Simulation summary

Q: What does a collision-limit estimate on PBE0-D3(BJ) give for the gas-phase reaction SnH3(SiH3) → SnH3 + SiH3 (remark: not checked against measurements)?
A: The log10 of an upper bound on the high-pressure rate constant in s⁻¹ (200 °C) is -12.3, the log10 of an upper bound on the high-pressure rate constant in s⁻¹ (300 °C) is -7.1 and the log10 of an upper bound on the high-pressure rate constant in s⁻¹ (400 °C) is -3.4.

Q: What does a collision-limit estimate on ωB97M(2)//PBE0-D3(BJ) give for the gas-phase reaction SbMe2(SiH3) → SbMe2 + SiH3 (remark: not checked against measurements)?
A: The log10 of an upper bound on the high-pressure rate constant in s⁻¹ (200 °C) is -9.3, the log10 of an upper bound on the high-pressure rate constant in s⁻¹ (300 °C) is -4.5 and the log10 of an upper bound on the high-pressure rate constant in s⁻¹ (400 °C) is -1.2.

Q: What does a collision-limit estimate on PBE0-D3(BJ) give for the gas-phase reaction [Be(OH)2]2 → 2 Be(OH)2 (remark: not checked against measurements)?
A: The log10 of an upper bound on the high-pressure rate constant in s⁻¹ (200 °C) is -5.0, the log10 of an upper bound on the high-pressure rate constant in s⁻¹ (300 °C) is -0.8 and the log10 of an upper bound on the high-pressure rate constant in s⁻¹ (400 °C) is 2.1.

Task: estimate the a collision-limit estimate on r2SCAN-D4//PBE0-D3(BJ) result for the gas-phase reaction Rh(iPr-amd)(CO)2 → Rh(iPr-amd)(CO) + CO (iPr-amd: N,N'-diisopropylacetamidinato) (remark: not checked against measurements).
Answer: log10 of an upper bound on the high-pressure rate constant in s⁻¹ (200 °C) -8.9, log10 of an upper bound on the high-pressure rate constant in s⁻¹ (300 °C) -4.2 and log10 of an upper bound on the high-pressure rate constant in s⁻¹ (400 °C) -0.9

Q: What does a collision-limit estimate on CCSD(T)//PBE0-D3(BJ) give for the gas-phase reaction GaF3(NCMe) → GaF3 + MeCN (NCMe: acetonitrile) (remark: not checked against measurements)?
A: The log10 of an upper bound on the high-pressure rate constant in s⁻¹ (200 °C) is 4.5, the log10 of an upper bound on the high-pressure rate constant in s⁻¹ (300 °C) is 6.7 and the log10 of an upper bound on the high-pressure rate constant in s⁻¹ (400 °C) is 8.2.

Task: estimate the a collision-limit estimate on ωB97M(2)//PBE0-D3(BJ) result for the gas-phase reaction Cr(CO)5(NH3) → Cr(CO)5 + NH3 (remark: not checked against measurements).
Answer: log10 of an upper bound on the high-pressure rate constant in s⁻¹ (200 °C) 3.1, log10 of an upper bound on the high-pressure rate constant in s⁻¹ (300 °C) 5.6 and log10 of an upper bound on the high-pressure rate constant in s⁻¹ (400 °C) 7.4

Q: What does a collision-limit estimate on r2SCAN-D4//PBE0-D3(BJ) give for the gas-phase reaction Zr(NH2)2(NMe2)2 → Zr(NH2)(NMe2)2 + NH2 (remark: not checked against measurements)?
A: The log10 of an upper bound on the high-pressure rate constant in s⁻¹ (200 °C) is -25.4, the log10 of an upper bound on the high-pressure rate constant in s⁻¹ (300 °C) is -17.9 and the log10 of an upper bound on the high-pressure rate constant in s⁻¹ (400 °C) is -12.7.

Q: What does a collision-limit estimate on r2SCAN-D4//PBE0-D3(BJ) give for the gas-phase reaction Ta(NMe2) → Ta + NMe2 (remark: not checked against measurements; spin-orbit coupling is treated only roughly)?
A: The log10 of an upper bound on the high-pressure rate constant in s⁻¹ (200 °C) is -18.8, the log10 of an upper bound on the high-pressure rate constant in s⁻¹ (300 °C) is -12.7 and the log10 of an upper bound on the high-pressure rate constant in s⁻¹ (400 °C) is -8.4.

Q: What does a collision-limit estimate on PBE0-D3(BJ) give for the gas-phase reaction [MoH4]2 → 2 MoH4 (remark: not checked against measurements)?
A: The log10 of an upper bound on the high-pressure rate constant in s⁻¹ (200 °C) is -7.6, the log10 of an upper bound on the high-pressure rate constant in s⁻¹ (300 °C) is -3.5 and the log10 of an upper bound on the high-pressure rate constant in s⁻¹ (400 °C) is -0.6.

Q: What does a collision-limit estimate on r2SCAN-D4//PBE0-D3(BJ) give for the gas-phase reaction SbCl3(py) → SbCl3 + pyridine (py: pyridine) (remark: not checked against measurements)?
A: The log10 of an upper bound on the high-pressure rate constant in s⁻¹ (200 °C) is 12.5.

Q: What does a collision-limit estimate on ωB97M(2)//PBE0-D3(BJ) give for the gas-phase reaction IrCp(CO)(NMe3) → IrCp(NMe3) + CO (remark: not checked against measurements; a species has a lower, rearranged form)?
A: The log10 of an upper bound on the high-pressure rate constant in s⁻¹ (200 °C) is -13.0, the log10 of an upper bound on the high-pressure rate constant in s⁻¹ (300 °C) is -7.4 and the log10 of an upper bound on the high-pressure rate constant in s⁻¹ (400 °C) is -3.5.

Task: estimate the a collision-limit estimate on r2SCAN-D4//PBE0-D3(BJ) result for the gas-phase reaction WBr5 → WBr4 + Br (remark: not checked against measurements; spin-orbit coupling is treated only roughly).
Answer: log10 of an upper bound on the high-pressure rate constant in s⁻¹ (200 °C) -6.3, log10 of an upper bound on the high-pressure rate constant in s⁻¹ (300 °C) -2.3 and log10 of an upper bound on the high-pressure rate constant in s⁻¹ (400 °C) 0.4

Q: What does a collision-limit estimate on ωB97M-V//PBE0-D3(BJ) give for the gas-phase reaction GeF4(thf) → GeF4 + THF (thf: tetrahydrofuran) (remark: not checked against measurements)?
A: The log10 of an upper bound on the high-pressure rate constant in s⁻¹ (200 °C) is 11.5 and the log10 of an upper bound on the high-pressure rate constant in s⁻¹ (300 °C) is 12.6.

Q: What does a collision-limit estimate on PBE0-D3(BJ) give for the gas-phase reaction SiCl3(Me-amd) → SiCl3 + Me-amd (Me-amd: N,N'-dimethylacetamidinato) (remark: not checked against measurements)?
A: The log10 of an upper bound on the high-pressure rate constant in s⁻¹ (200 °C) is -24.6, the log10 of an upper bound on the high-pressure rate constant in s⁻¹ (300 °C) is -16.7 and the log10 of an upper bound on the high-pressure rate constant in s⁻¹ (400 °C) is -11.2.

Task: estimate the a collision-limit estimate on r2SCAN-D4//PBE0-D3(BJ) result for the gas-phase reaction AsH2(NH2) → AsH2 + NH2 (remark: not checked against measurements).
Answer: log10 of an upper bound on the high-pressure rate constant in s⁻¹ (200 °C) -9.9, log10 of an upper bound on the high-pressure rate constant in s⁻¹ (300 °C) -5.1 and log10 of an upper bound on the high-pressure rate constant in s⁻¹ (400 °C) -1.7

Task: estimate the a collision-limit estimate on r2SCAN-D4//PBE0-D3(BJ) result for the gas-phase reaction ZnMe2 → ZnMe + Me (remark: not checked against measurements).
Answer: log10 of an upper bound on the high-pressure rate constant in s⁻¹ (200 °C) -14.1, log10 of an upper bound on the high-pressure rate constant in s⁻¹ (300 °C) -8.5 and log10 of an upper bound on the high-pressure rate constant in s⁻¹ (400 °C) -4.6